r2SCAN meta-GGA predicts that Pr2Ni7P4 (Pmn21) has a bulk resistivity times mean free path along the axis where the product is largest of 52.9 ×10⁻¹⁶ Ω m².